formula; symmetry; case; functional; remark; result
Ni3Ga4; C2/m; (001) surface, 9.1 Å film; r²SCAN+rVV10; doubtful; density of states within about 0.2 eV of the Fermi level 0.501 states/eV per atom
B2 CoAl; Pm-3m; (110) surface, 18.1 Å film; GGA-PBE; -; density of states within about 0.2 eV of the Fermi level 0.498 states/eV per atom
NbWSi4; Cmmm; (100) slab, 4.6-Å-thick slab; GGA-PBEsol; -; density of states within about 0.2 eV of the Fermi level 0.651 states/eV per atom
ordered W0.25Mo0.75; Immm; (010) slab, 8.9-Å-thick slab; GGA-PBEsol; -; density of states within about 0.2 eV of the Fermi level 0.884 states/eV per atom
ThPd; Pnma; (001) surface, 11.6 Å film; GGA-PBEsol; -; density of states within about 0.2 eV of the Fermi level 1.080 states/eV per atom
V2MnCo; P4/mmm; (110) slab, 6.1-Å-thick slab; GGA-PBEsol; -; "density of states within about 0.2 eV of the Fermi level 0.880 states/eV per atom; spin polarisation near the Fermi level 18.90 %; largest spin moment on one atom 0.732 μB"
β-MgPd3; -; (111) slab, 6.8-Å-thick slab; GGA-PBE; -; density of states within about 0.2 eV of the Fermi level 1.132 states/eV per atom
Hf2ZrCN; R3m; (11-20) slab, 6.5-Å-thick slab; r²SCAN; -; density of states within about 0.2 eV of the Fermi level 0.756 states/eV per atom
BiVS2Se2; Pm; sheet, 1 layer; PBE+D3(BJ); doubtful; density of states within about 0.2 eV of the Fermi level 0.270 states/eV per atom
ordered Hf0.75Zr0.25N; R-3m; (11-20) slab, 6.4-Å-thick slab; LDA; -; density of states within about 0.2 eV of the Fermi level 0.462 states/eV per atom
TiCu; -; (001) film, about 12 Å thick, with Zr for the outermost Ti; GGA-PBEsol; -; "density of states within about 0.2 eV of the Fermi level 0.951 states/eV per atom; largest spin moment on one atom 0.000 μB"
PtPdGe2; Pmn2_1; (010) slab, 11.4-Å-thick slab; GGA-PBE; -; density of states within about 0.2 eV of the Fermi level 0.315 states/eV per atom
iron; Fm-3m; (111) slab, 5.9-Å-thick slab; GGA-PBE; doubtful; "density of states within about 0.2 eV of the Fermi level 1.644 states/eV per atom; spin polarisation near the Fermi level -26.30 %; largest spin moment on one atom 1.227 μB"
CaSiGe; R3m; (11-20) slab, 5.8-Å-thick slab; r²SCAN; -; density of states within about 0.2 eV of the Fermi level 0.758 states/eV per atom
Ta2PdS6; C2/m; -; rev-vdW-DF2; -; density of states within about 0.2 eV of the Fermi level 0.136 states/eV per atom
SrPd2As2; I4/mmm; (100) slab, 8.7-Å-thick slab; GGA-PBEsol; -; density of states within about 0.2 eV of the Fermi level 0.397 states/eV per atom